Computed values

Crystal & Functional & Interface separation energy [J/m2] & Shortest nearest-neighbour distance across the interface [Å] & Interface dipole potential [eV] \\
\hline
NaF (100) [Fm-3m] on a PtS (001) [P42/mmc] substrate, lattice match 2 & r2SCAN+rVV10 & 0.202 & 2.88 & -0.0118 \\